DFT results

(010)-oriented Al4TaTi surface [Amm2], 3.9 Å thick / DFT-PBEsol / mean distance to the nearest neighbour: 2.734 Å / distance between the film's outermost nuclei: 2.102 Å / shortest distance between two atoms: 2.639 Å
(111)-oriented L12 FeNi3 surface [Pm-3m], 6.0 Å thick / DFT-PBEsol / mean distance to the nearest neighbour: 2.436 Å / distance between the film's outermost nuclei: 3.985 Å / shortest distance between two atoms: 2.430 Å
PtS8SnZr2 [C2/m], two-dimensional structure, layer count 2 / r2SCAN+D3(BJ) / mean distance to the nearest neighbour: 2.466 Å / height between the outermost atoms: 8.804 Å / mean spacing of the layers: 5.808 Å
(001)-oriented α-cristobalite-like carbon dioxide surface, 5.6 Å thick / DFT-PBEsol / mean distance to the nearest neighbour: 1.308 Å / distance between the film's outermost nuclei: 5.513 Å / shortest distance between two atoms: 1.186 Å
(110)-oriented PdPtS2 surface [Pmm2], 9.0 Å thick / DFT-PBEsol / mean distance to the nearest neighbour: 2.263 Å / distance between the film's outermost nuclei: 7.374 Å / shortest distance between two atoms: 2.221 Å
metacinnabar (mercury(II) sulfide), (110)-oriented surface, 10.4 Å thick / DFT-r2SCAN / mean distance to the nearest neighbour: 2.517 Å / distance between the film's outermost nuclei: 8.713 Å / shortest distance between two atoms: 2.485 Å
SbScSe2Te [R3m], two-dimensional structure, layer count 3 / PBE+D3(BJ) / mean distance to the nearest neighbour: 2.798 Å / height between the outermost atoms: 25.98 Å / mean spacing of the layers: 9.597 Å
TiSi (titanium monosilicide) [Cmmm], (010)-oriented surface, 4.2 Å thick / DFT-PBE / mean distance to the nearest neighbour: 2.624 Å / distance between the film's outermost nuclei: 2.099 Å / shortest distance between two atoms: 2.612 Å
(010)-oriented Ge2TaTi surface [Amm2], 4.5 Å thick / DFT-PBE / mean distance to the nearest neighbour: 2.616 Å / distance between the film's outermost nuclei: 2.827 Å / shortest distance between two atoms: 2.520 Å
Si2CGe [P3m1], (11-20) surface, 5.2 Å film / DFT-PBE / mean distance to the nearest neighbour: 2.054 Å / distance between the film's outermost nuclei: 4.796 Å / shortest distance between two atoms: 1.739 Å
AlSb [F-43m], (110) surface, 15.2 Å film / DFT (LDA) / mean distance to the nearest neighbour: 2.633 Å / distance between the film's outermost nuclei: 13.46 Å / shortest distance between two atoms: 2.614 Å
(100)-oriented CoFeNi surface [I4mm], 5.0 Å thick / DFT-PBE / mean distance to the nearest neighbour: 2.375 Å / distance between the film's outermost nuclei: 3.595 Å / shortest distance between two atoms: 2.295 Å
(11-20)-oriented Al2AsP surface [R-3m], 12.7 Å thick / DFT-PBE / mean distance to the nearest neighbour: 2.502 Å / distance between the film's outermost nuclei: 11.13 Å / shortest distance between two atoms: 2.428 Å
MnP (manganese monophosphide) [Pnma], (100)-oriented surface, 10.4 Å thick / DFT (LDA) (remark: doubtful) / mean distance to the nearest neighbour: 2.221 Å / distance between the film's outermost nuclei: 9.576 Å / shortest distance between two atoms: 2.196 Å
(010)-oriented CdSSe2Zn2 surface [Cm], 8.1 Å thick / DFT-PBE / mean distance to the nearest neighbour: 2.396 Å / distance between the film's outermost nuclei: 6.704 Å / shortest distance between two atoms: 2.284 Å
(100)-oriented Ni6Pt surface [C2/m], 10.0 Å thick / DFT-PBEsol / mean distance to the nearest neighbour: 2.429 Å / distance between the film's outermost nuclei: 9.234 Å / shortest distance between two atoms: 2.399 Å
MoNb2S4Se4Ta, two-dimensional structure / DFT-PBE / mean distance to the nearest neighbour: 2.489 Å / height between the outermost atoms: 3.467 Å / lattice constant a: 6.756 Å / lattice constant b: 11.66 Å / mean distance from Mo to its 6 nearest neighbours: 2.508 Å / mean distance from Ta to its 6 nearest neighbours: 2.533 Å
SnO2 [P3221], (0001) surface, 8.5 Å film / DFT-PBE / mean distance to the nearest neighbour: 1.968 Å / distance between the film's outermost nuclei: 6.082 Å / shortest distance between two atoms: 1.932 Å
C2NbTa, (10-10) surface slab, thickness ≈ 8 Å, Ge substituted for the outermost C / DFT-PBEsol / mean distance to the nearest neighbour: 2.262 Å / height between the outermost atoms: 8.632 Å / distance from a replaced site to the nearest atom of the rest of the film: 2.711 Å
(111)-oriented cubic cerium(IV) oxide surface, 12.5 Å thick / DFT-PBEsol / mean distance to the nearest neighbour: 2.315 Å / distance between the film's outermost nuclei: 10.82 Å / shortest distance between two atoms: 2.302 Å
(110)-oriented InMnNi2 surface [Fm-3m], 8.6 Å thick / DFT-PBE / mean distance to the nearest neighbour: 2.533 Å / distance between the film's outermost nuclei: 7.136 Å / shortest distance between two atoms: 2.478 Å
HfZr2CN2 [P-3m1], (10-10) surface, 11.2 Å film / DFT-PBEsol / mean distance to the nearest neighbour: 2.170 Å / distance between the film's outermost nuclei: 9.934 Å / shortest distance between two atoms: 2.015 Å
(001)-oriented GeO4Si surface [P21], 7.0 Å thick / DFT-PBEsol / mean distance to the nearest neighbour: 1.627 Å / distance between the film's outermost nuclei: 6.554 Å / shortest distance between two atoms: 1.621 Å
(001)-oriented alpha-elemental iron surface, 18.4 Å thick / DFT-PBE / mean distance to the nearest neighbour: 2.447 Å / distance between the film's outermost nuclei: 17.04 Å / shortest distance between two atoms: 2.437 Å